Cs2Rb2WSeO6 (P3) by LDA => mixing energy relative to Cs4WSeO6 and Rb4WSeO6 in the P3 structure 0.906 meV/atom